First-principles data

According to ωB97X-D3(BJ), the gas-phase formation of Nb(CH3)2Cl3 and Al(CH3)2Cl from Nb(CH3)Cl4 and Al(CH3)3 via ligand exchange has a Nb-C distance (new bond in the first product) of 2.13 Å, a Nb-C Mayer bond order (new bond in the first product) of 1.14, a Hirshfeld charge on the Nb in the first product of 0.77 e, a Al-Cl distance (new bond in the second product) of 2.11 Å, a Al-Cl Mayer bond order (new bond in the second product) of 1.14 and a Hirshfeld charge on the Al in the second product of 0.58 e.